Simulation summary

At the r2SCAN on r2SCAN+rVV10 geometries level, a surface Mo atom (bonded to 2 O and 10 Mo, and to N of the adsorbate; 1.0 Å below the adsorbate-free surface's top heavy atom) beside intact adsorbed N2O on Mo(110), with half a layer of O in threefold hollows (2×1) (coverage 0.89 per nm²) (remark: at best metastable, as a reacted form is lower) shows a Q_Bader of Mo (ground state) of 0.91 e and a Q_Bader of Mo (final state, incl. core-hole charge) of 0.44 e.